Simulation summary

ZnSeO3 (space group Pnma), O vacancy, site 8d at 0.19 0.08 0.37 by r²SCAN with HSE06 band edges (remark: further charges may be stable) → unpaired electron count at charge +2 0.00, unpaired electron count at charge +1 1, unpaired electron count at charge 0 0.00, unpaired electron count at charge -2 0.00